short-circuited metal-insulator-metal stack (metal: Pt(111), insulator: wurtzite Al0.67Sc0.33N(0001)), 8 cation planes thick, ordered alloy with zigzag chains of the rarer cation, fcc Pt strained to fit the film, abrupt single-domain model, with Nb in place of the metal of the electrode's first plane at its top interface, polarized toward the top interface, planes counted from the interface that the polarization points away from; r2SCAN+rVV10 (remark: not checked against measurements; an electrode reconstructed); DOS at the Fermi level in cation layer 7: 0.0071 per eV per cation; DOS at the Fermi level in cation layer 8: 0.025 per eV per cation
2-atom Al cluster on bare CoSi2(111), ending in a Si-Co-Si trilayer, putative global minimum, unreacted with the surface; r2SCAN+rVV10 (remark: this method missed its lab check); energy per atom to break the cluster up completely into isolated adatoms on the surface: -0.76 eV; detachment energy of one atom to an isolated adatom: -1.51 eV; per-atom energy with the bulk metal as zero: -0.27 eV; E_b = (E_slab + n E_atom − E_cluster/slab)/n: 4.01 eV
second transition state in the aqueous cleavage of the Ge-N bond of GeF3-NH2 (a cluster model of the oxidised surface of a nitride of Ge) by HF2⁻, 3 further explicit waters, etchant at 1 mol/L, associative path; at this point: 2 H transfers; B3LYP-D4/C-PCM; Ge(central)–N(leaving) bond length: 1.833 Å; abs(ν_imag): 427 cm-1
Mo diffusion along the (11-21)[1-100] symmetric tilt grain boundary in hcp Ru; RPBE (remark: the same calculation in r2SCAN missed its lab check); E_m of the substitutional Mo–Ru vacancy pair along [1-100]: 1.37 eV; E_m of the substitutional Mo–Ru vacancy pair along [11-2-6]: 1.37 eV
Nb in place of one Ir atom 4.4 Å below the Al/Ir-terminated IrAl(110) surface; rev-vdW-DF2; vertical offset of Nb above the highest atoms of the clean substrate: -4.31 Å; off-site relaxation distance of niobium: 0.12 Å; shortest Nb–Al distance: 2.69 Å; shortest Nb–Ir distance: 2.90 Å; Bader net atomic charge Q(Nb): 0.24 e; largest shift in a host atom's position: 0.18 Å
the reaction Rh(acac)(cod)* + O* → Rh(cyclo[CH2CH2CHCHCH2CHCHCH])(acac)* + OH* on Rh(211) precovered with 7.9 O per nm², 1.78 nm² cell, acac: acetylacetonate, cod: 1,5-cyclooctadiene; harmonic transition-state theory on rev-vdW-DF2 (remark: this method missed its lab check on clean surfaces' barriers; the surface itself rearranges; the layer rearranges into a higher form than its reference, and a lower one may exist; may be too fast, as any rise to the separated fragments isn't counted); log10 of the forward rate constant in s⁻¹ at 200 °C, per site at unit coverages: -4.3; log10 of the forward rate constant in s⁻¹ at 300 °C, per site at unit coverages: -1.2; log10 of the forward rate constant in s⁻¹ at 400 °C, per site at unit coverages: 1.0
amorphous In2O3, O atom (bonded to 4 In; to 3 In without the defect; 3.95 Å from the defect) at interstitial H (charge -1; as a hydroxyl; nearest metals In at 2.5 Å, In at 2.6 Å, In at 2.6 Å, In at 2.7 Å and In at 3.0 Å); HSE06 on r2SCAN geometries (remark: such values missed their lab check; a learned potential made the glass; it may ionize in a larger cell; metals trap two of the electrons, and in HSE06 such forms are almost never as stable as charge +1; includes a lasting rearrangement of the glass); ¹⁷O quadrupolar coupling constant C_Q: -3.59 MHz
H_O-doped MgZnO2 (Pmc2_1, 1.56% of O sites, 6.6×10^20 cm^-3), ordered alloy, periodic array of neutral dopants, site beside 2 Mg and 2 Zn, at the undoped r2SCAN lattice, site symmetry m, no spin-orbit coupling; DFT-r2SCAN (remark: not checked against measurements; another form is close in energy, and other methods may prefer it); impurity potential seen by electrons 0.78 eV from E_C at a crystal momentum transfer of 0.56 Å⁻¹ (rms matrix element × V_cell): 140 eV Å³
alpha-Al2O3 [R-3c, #167], vacancy–hafnium defect pair (V_Al–Hf_Al), charge -2, atom: O with 2 Al at 1.75 to 1.85 Å and 1 Hf at 1.89 Å, 1.9 Å from the defect; PBEsol ΔSCF on r2SCAN geometries (remark: such values missed their lab check); ΔE_B(O 1s) relative to the perfect crystal: -1.13 eV
pristine (111) facet of Pt, ordered monolayer of the thiol C7H8S (R-SH → RS* + ½ H2, R = benzyl), 1-molecule cell, 3.75 molecules/nm²; r2SCAN+rVV10 on rev-vdW-DF2 geometries (remark: not checked against measurements); SAM formation energy per molecule vs the unfunctionalized surface and gas-phase precursor (negative if exothermic): -2.15 eV; bare-substrate work function: 5.85 eV
rutile TiO2 [P42/mnm], Co on Ti's site, charge 0, spin 1/2, about C1 symmetry, nucleus: Ti with 6 O at 1.88 to 2.01 Å, 3.5 Å from the atom with the most spin; DD-PBE0 on HSE06 geometries (remark: a lower, rearranged state exists); spin density integrated over the atom's Voronoi cell: -0.001 electrons
Al(CH3)2 adsorbate on the Al-terminated (100) surface of RuAl precovered with 3.1 C₅H₅ per nm², supercell area of 1.61 nm²; r2SCAN+rVV10//rev-vdW-DF2 (remark: the same calculation in rev-vdW-DF2 missed its lab check on clean surfaces; an adsorbed state may be short-lived; the clean surface's cell may differ in width; it binds differently on the clean surface); adsorption energy penalty vs. the clean surface (positive = weaker binding): 0.16 eV
H-terminated Ge(111) (one H per surface Ge atom), recoil ejection of H from the surface, 3.255 eV H recoil perpendicular to and away from the surface, outermost site, 1 H–Ge surface bond, cell area 1.25 nm², 0 K, one run; r2SCAN molecular dynamics; backward pull on the H atom 2.29 fs into the trajectory: 2.66 eV/Å; backward pull on the H atom 5.38 fs into the trajectory: 2.06 eV/Å; backward pull on the H atom 10.11 fs into the trajectory: 0.64 eV/Å; backward pull on the H atom 15.75 fs into the trajectory: 0.30 eV/Å
near-interface O vacancy in a-SiO2/β-Ga2O3(-201), 1.7 Å into β-Ga2O3 from interface 2, site bonded to 3 Ga; TASK (remark: one site in one model; a metastable level in HSE06; a nearby site is lower; a lower state of another sort isn't counted; includes a wider rearrangement of the stack; not converged with the cell's size; the same calculation in HSE06 missed its lab check); (+2/+1) charge-state transition level above the valence-band edge of β-Ga2O3: 2.06 eV
m-O2Zr, manganese incorporated on the zirconium sublattice, N↑ − N↓ equivalent to 1 μB at q = +2 and 2 μB at q = +1; DD-r2SCAN (remark: the spin is unsure; may be a broken-symmetry spin state; the host also self-traps holes; such values missed their lab check); vertical photoionization energy for hole emission from charge state +2: 1.96 eV
4H-CSi, vanadium incorporated on the silicon sublattice paired with magnesium incorporated on the silicon sublattice, 4H polytype, charge +1, spin 1, on the hexagonal site of Si and the quasi-cubic site of Si, about Cs symmetry, nucleus: Mg with 4 C at 2.09 to 2.16 Å, part of the defect, 2.12 Å from the atom with the most spin; r2SCAN on HSE06 geometries; ²⁵Mg nuclear quadrupole coupling constant: -8.25 MHz; spin density integrated over the atom's Voronoi cell: 0.093 electrons
fivefold site of ScF3(100), reaction Sc* + 3 F* + PEt3(g) → Sc vacancy + ScF3(PEt3)(g) at a top Sc atom (originally bonded to 5 F), 1.62 nm² supercell; rev-vdW-DF2//r2SCAN+rVV10 (remark: not checked against measurements; includes a rearrangement of the surface; the vacancy's form may be peculiar to r2SCAN+rVV10); overall reaction energy, normalized per atom removed: 3.66 eV
AlAs, silicon–silicon defect pair (Si_Al–Si_Al), charge 0, atom: Si with 4 As at 2.34 to 2.41 Å, part of the defect; r2SCAN ΔSCF (remark: such values missed their lab check; one k-point can split like atoms by about 0.3 eV; the frozen core may make Si's shifts 10 to 20% too large; less sure, as charge may have moved towards the hole); Si 2p core-level shift with respect to Si_Al in the +1 charge state: -0.53 eV; final-state screening term in ΔE_B(Si 2p) relative to Si_Al(q = +1): 0.02 eV
tetragonal (P42/nmc) HfO2 co-doped with 6.25 at.% Sc and 3.12 at.% W (cation basis), fully relaxed, single Hf29Sc2WO64 SQS; r2SCAN+rVV10 (remark: this method missed its lab check); energy referenced to the polar Pca21 structure: 68.5 meV per formula unit
single Fe adatom on hydroxylated monoclinic HfO2(-111), with 2.3 terminal OH and 2.3 bridging OH per nm², without surface reaction; rev-vdW-DF2 (remark: the same calculation in r2SCAN+rVV10 missed its lab check); binding energy relative to the free atom (positive = bound): 1.81 eV
Ag [Fm-3m, #225], substitutional Rh on the Ag site at the 1/2⟨110⟩ edge dislocation, b = 1/2⟨110⟩, line direction ⟨112⟩, slip plane (111), defect spacing of 9.9 Å along the line; r2SCAN on PBEsol geometries (remark: this method missed its lab check); binding energy to the dislocation (positive = attractive): 0.04 eV
β-Ga2O3, magnesium–beryllium defect pair (Mg_Ga–Be_Ga), most stable configuration of each charge state; DFT-r2SCAN (remark: not checked against measurements); algebraically smallest eigenvalue of P_ij, the elastic dipole tensor, in the 0 charge state (positive if the crystal expands): -2.0 eV; intermediate principal elastic dipole component, charge 0 (sign convention: positive = expansive): 0.0 eV; maximum eigenvalue of the elastic dipole tensor P_ij for q = 0 (positive = expansive): 2.5 eV
perovskite BaZrO3:Sn (6 Sn_Zr per 8 f.u.), one SQS supercell relaxed to zero stress, P4/mmm symmetry, a_pc ≤ b_pc ≤ c_pc, monodomain, fixed-strain response at T = 0 K; DFT-PBEsol (remark: the same calculation in r2SCAN+rVV10 missed its lab check; its symmetry isn't settled); ⟨ε_s⟩: 25.8; total (electronic + ionic) dielectric constant along a: 25.3; b-axis static dielectric constant: 25.3; static permittivity parallel to the c axis: 26.6
MgF2(110), ligand transfer F* + TiCl4 → Cl* + TiFCl3, which hands Cl to a top Mg atom (originally bonded to 5 F), 1.58 nm² cell; HSE06-D3(BJ)//r2SCAN+rVV10 (remark: not checked against measurements; the ligand ends on another atom); energy of reaction between the separated reactants and the separated products: 0.08 eV